| compound | symmetry | system | functional | remark | result |
|---|---|---|---|---|---|
| a-In–Ga–Zn–O with cation ratio In:Ga:Zn = 2:1:3 | - | O atom (neighbours Ga at 1.89 Å (which has 5 O), Zn at 2.07 Å (4 O), In at 2.13 Å (5 O); 2.5 Å from the defect) at interstitial H (charge -1; as H on metal; nearest metals In at 1.8 Å, Ga at 1.9 Å, Zn at 2.5 Å, Zn at 3.2 Å and In at 3.3 Å) | HSE06 on r²SCAN geometries | such values missed their lab check; a learned potential made the glass; usually not the lowest form at this charge; includes a lasting rearrangement of the glass | quadrupole coupling C_Q of ¹⁷O 5.38 MHz; field-gradient asymmetry η 0.68 |
| SiHI2 on the Si-terminated PtSi(011) surface (axes b < a < c) with a precoverage of 6.3 I per nm² | - | surface cell area 1.58 nm² | rev-vdW-DF2 | - | net Bader charge on the adsorbate -0.05 e; work function change on adsorption 0.06 eV; highest harmonic wavenumber of the adsorbate 2164 cm-1 |
| H in place of one Ti atom 4.2 Å below the Si-terminated C49-TiSi2(021) surface | - | axes a < c < b, H sits at the side of the vacancy, whose formation is included | RPBE on rescaled rev-vdW-DF2 geometries | the same calculation in rev-vdW-DF2 missed its lab check on pure metals; the real surface would probably be partly covered by its own adatoms | substitution energy (H taken from gaseous ½ H2, Ti returned to solid Ti) 3.78 eV; segregation energy (from the like site 4.5 Å deep, negative if this site is favored) 0.08 eV |
| hafnium zirconium oxide (HfZrO4) | Pc | Sc–Y complex (Sc_Hf–Y_Zr), polar orthorhombic phase, Hf and Zr in alternate (001) planes, charge -1, spin 1/2, about C1 symmetry, nucleus: O with 1 Hf at 2.04 Å, 1 Sc at 2.16 Å and 1 Zr at 2.16 Å, 2.73 Å from the atom with the most spin | r²SCAN on HSE06 geometries | this charge is never the stable one; the sign means little, as η is near 1 | quadrupole coupling eQVzz/h of ¹⁷O 0.80 MHz |
| decomposition of SiH4* to SiH3* + H* over Ni/Si-terminated NiSi(111) in the presence of preadsorbed atomic chlorine (6.9 atoms/nm²) | - | surface cell area 1.16 nm² | rev-vdW-DF2 | - | Si-H distance in the transition state (breaking bond) 2.22 Å; magnitude of the transition state's imaginary frequency (rigid slab) 447 cm-1; net Bader charge on the adsorbate in the transition state 0.03 e; zero-point correction to the forward barrier -0.07 eV |
| gas-phase oxidative addition Ru(PhEt) + HBr → RuH(PhEt)Br | - | PhEt: ethylbenzene | ωB97M-V//ωB97X-D3(BJ) (ωB97X-V for some structures) | this method missed its lab check on transition metals' reaction enthalpies | reaction enthalpy at 298 K -249.7 kJ/mol; Gibbs energy of reaction at 100 °C and 1 bar -189.8 kJ/mol; Gibbs energy of reaction at 200 °C and 1 bar -173.1 kJ/mol; Gibbs energy of reaction at 300 °C and 1 bar -156.3 kJ/mol; Gibbs energy of reaction at 400 °C and 1 bar -139.5 kJ/mol |
| cubic Y2O3 | Ia-3 | Sb on Y's site, charge +1, spin 1/2, on the Y site with 6 O at a mean 2.28 Å, about C3 symmetry, nucleus: O with 1 Sb at 2.12 Å and 3 Y at 2.32 to 2.40 Å, 2.12 Å from the atom with the most spin, mean of 3 alike | r²SCAN on HSE06 geometries | this charge is never the stable one | quadrupole coupling eQVzz/h of ¹⁷O -4.48 MHz; net spin on the atom (in its Voronoi cell) 0.079 electrons |
| LuCu2 intermetallic | Imma | - | r²SCAN with spin–orbit coupling | not checked against measurements | squared Drude plasma energy (along a) 37.1 eV²; squared Drude plasma energy (along b) 19.4 eV²; squared Drude plasma energy (along c) 16.6 eV² |
| transfer of one hydrogen atom from CH3CH2OH* to the surface, leaving CH3CHOH*, on Mo(110) initially covered with 2.3 Cp rings/nm² | - | surface cell area 1.75 nm² | RPBE//rev-vdW-DF2 | the clean surface's cell may differ in width | energy of the transition state less that on the clean surface, both relative to the gas 0.70 eV |
| interstitial H in amorphous In-Nb-O with an In/Nb atomic ratio of 5/1 | - | site-averaged | HSE06 (relaxed in HSE06) + transition-state theory with r²SCAN prefactors | a learned potential made the glass; not checked against measurements; in r2SCAN it would probably ionise first at some sites | log10 of the lowest-barrier hop's rate per second (charge -1, H moves among the metals, at 100 °C) 0.1; log10 of the lowest-barrier hop's rate per second (charge -1, H moves among the metals, at 250 °C) 3.7; log10 of the lowest-barrier hop's rate per second (charge -1, H moves among the metals, at 400 °C) 5.8 |
| Re | P6_3/mmc | Os diffusion via vacancies, replacing rhenium, with a rhenium-site vacancy as its partner | optB86b-vdW on r²SCAN geometries | not checked against measurements | migration barrier (in all three dimensions) 2.20 eV; top of the highest hop in which the guest moves (above the lowest guest-vacancy pair) 2.20 eV; solute-vacancy binding energy (positive if they attract) 0.03 eV |
| oxygen vacancy with incorporated hydrogen near the interface between amorphous Al2O3 and the amorphous SiO2 beneath it | - | 1.2 angstroms inside the Al2O3 (amorphous) from interface 2 | r2SCAN meta-GGA | one site in one model; not checked against measurements | binding energy (positive if bound) relative to interstitial H 4.3 Å into the amorphous SiO2 (Fermi level at the CBM of amorphous Al2O3) 1.18 eV |
| elementary step CoCl2* → CoCl* + Cl* on CoAl(110) (Al/Co termination, C2H5 precoverage 5.5 nm⁻²) | - | surface cell area 0.91 nm² | harmonic transition-state theory on r²SCAN+rVV10//rev-vdW-DF2 | the same calculation in rev-vdW-DF2 missed its lab check on clean surfaces' barriers; the energy of spin polarization is rev-vdW-DF2's; the program warned about an electronic state; the layer rearranges into a higher form than its reference, and a lower one may exist; the saddle has no imaginary mode on a rigid slab; the search may have missed a lower arrangement of the layer; the slab's lower magnetic state isn't used; may be off by tenths of an eV, from the treatment of spin | log10 of the backward rate constant in s⁻¹ (300 °C, per site at unit coverages) 3.4 |
| zinc-blende GaSb | - | H in an interstitial position, defects of charge +1, ignoring scattering from mobile carriers | r²SCAN + T-matrix and Boltzmann transport | this method missed its lab check on dopants that give free carriers; the defect's scattering is probably a little low; rough, as an atom is too loosely held to be harmonic | threshold defect concentration (lowering the lattice thermal conductivity at 300 K by 10%) 2.1e+19 cm⁻³; threshold defect concentration (lowering the lattice thermal conductivity at 300 K by 50%) 3.6e+20 cm⁻³ |
| amorphous form of Ga2O3 | - | O atom (bonded to 4 Ga; to 3 Ga without the defect; 3.49 Å from the defect) at an O vacancy with one H 2.9 Å away (charge -1; as H on metal; the missing O was bonded to 3 Ga; the metals nearest to the vacant site are Ga at 1.3 Å, Ga at 1.6 Å, Ga at 2.6 Å, Ga at 3.5 Å and Ga at 3.5 Å) | LAK on r²SCAN geometries | such values missed their lab check; a learned potential made the glass; metals trap two of the electrons | quadrupole coupling C_Q of ¹⁷O 2.44 MHz |
| CH3CH2I(ads) → C2H5(ads) + I(ads) on the Pt(111) surface | - | - | optB88-vdW//rev-vdW-DF2 | not checked against measurements | reaction energy (each species adsorbed separately) -1.17 eV |
| lone Sb adatom at a step of W(110) whose edge runs along a close-packed row | - | - | DFT (PBEsol) | the same calculation in r2SCAN+rVV10 missed its lab check on barriers | hopping barrier on the upper terrace 0.679 eV; hopping barrier along the step's foot 0.509 eV; barrier for descending the step by a hop, from its upper edge 0.822 eV; Ehrlich-Schwoebel barrier by a hop (descent saddle less terrace saddle) 0.414 eV; barrier for descending the step by exchange, from its upper edge 1.647 eV; Ehrlich-Schwoebel barrier by exchange (descent saddle less terrace saddle) 1.238 eV |
| amorphous GaZnO_x (Ga/Zn = 1/2) | - | Zn atom (bonded to 4 O at 1.93 to 2.09 Å) (the higher in coupling of 2 such), quenched sample no. 7, free of defects | r²SCAN with semicore states | such values missed their lab check; a learned potential made the glass | quadrupole coupling C_Q of ⁶⁷Zn 17.0 MHz |
| Si(100)-(2×1) with the dangling bond of every dimer atom saturated by one F | - | N atom (bonded to 2 C and Ti, and to Si of the surface) of intact adsorbed Ti(NMe2)4, coverage = 0.85/nm2 | r²SCAN ΔSCF on r²SCAN+rVV10 geometries | its lab check passed, but had no case like this; partly dissociated, with a bond stretched by over 18%; at best metastable, as a reacted form is lower | core-level N 1s binding energy (from the vacuum level of the adsorbate-free surface, calibrated to one measured line) 404.92 eV |
| clean Rh(111) surface after uptake of 5.4 Br atoms/nm² | - | 0.75 nm² surface cell | r²SCAN+rVV10 | r2SCAN+rVV10's magnetism here may be an artefact; this method missed its lab check on level shifts | work function 4.83 eV; change in work function from the unmodified surface -0.42 eV |
| zinc-blende GaAs | - | As–Be complex (As_Ga–Be_Ga), charge +1, Cs symmetry, local vibrational mode: the 3rd highest of 3 | RPBE at r²SCAN's lattice | - | harmonic wavenumber (64-site cell, one k-point) 441 cm-1 |
| TiBr3F + HF → TiBr2F2 + HBr TS (protolysis, gas phase) | - | reaction path with 2S+1 = 1 | ωB97X-D3(BJ) | - | magnitude of the imaginary frequency 629 cm-1; total Hirshfeld charge on the first reactant's atoms 0.03 e |
| antiferrodistortive SrTiO3 | - | Mo substituting for Ti, charge +1, spin 1/2, about C1 symmetry, nucleus: O with 1 Mo at 1.96 Å, 1 Ti at 1.99 Å and 2 Sr at 2.70 to 2.72 Å, 1.96 Å from the atom with the most spin | HSE06 hybrid DFT | some of the distortion may be the host's own | isotropic ¹⁷O hyperfine coupling a -0.70 MHz; axial ¹⁷O hyperfine coupling b (A∥ = a + 2b) -8.60 MHz; quadrupole coupling eQVzz/h of ¹⁷O -1.98 MHz; field-gradient asymmetry η 0.57; net spin on the atom (in its Voronoi cell) 0.058 electrons; net p spin on the atom (in its PAW sphere) 0.031 electrons |
| Hf | P6_3/mmc | vacancy-trapped fluorine, F neighboring 3 Hf, incl. vacancy formation, μ_F from HF with H2 as product | RPBE on rescaled r²SCAN geometries | not checked against measurements | solution energy (without zero-point energy) 1.08 eV; solution energy (with zero-point energy from r2SCAN) 1.02 eV |